formula & system & theory & remark & energy difference ΔE w.r.t. the monoclinic (m) film [meV per formula unit] \\
\hline
Pca2₁ ZrO$_{2}$ with 12.5% La on cation sites, compensated by vacancies on 3.12% of O sites & epitaxially strained to the (001) plane of the polar phase at -2% biaxial strain, in its own lowest-energy orientation, single Zr$_{28}$La$_{4}$O$_{62}$ SQS & GGA-PBEsol & not checked against measurements; the best-oriented polar phase is strongly distorted & -33.5 \\